Compound & Space group & Case & observed & Method & Basal-plane ρ_e-ph at 300 K [μΩ-cm] & Phonon-limited resistivity along the c axis at 300 K [μΩ-cm] & Electron-phonon mass enhancement parameter λ & Electron mean free path λ (300 K) [nm] \\
\hline
Na & Im3̄m & under biaxial strain of -2.25% in the (111) plane, other dimensions fixed & unstrained Na (Im-3m): resistivity = 4.2 μΩ cm (273 K, printed as conductivity), electron–phonon coupling constant = 0.16 (empirical, from tunnelling, Tc and specific heat); unstrained Na (bcc, Im-3m): resistivity = 4.6 μΩ cm (293 K) & DFT-PBEsol & 2.993 & 3.146 & 0.172 & 44.49 \\
Cd2Zr2Zn & I4/mmm & - & - & DFT-r2SCAN & 23.42 & 73.00 & 0.470 & 5.846 \\
Ti₂B & R3m & - & - & DFT-r2SCAN & 50.81 & 271.4 & 0.705 & 3.101 \\
SnAu₂ & I4/mmm & - & - & DFT-PBEsol & 10.32 & 16.62 & 0.541 & 10.46 \\